DFT results

Formula, Space group, Case, Theory, E_surf [J/m2]
LaPdSbO6(10-10) slab, No. 163, half a plane of La2O4 termination above PdSb, r2SCAN meta-GGA, 1.58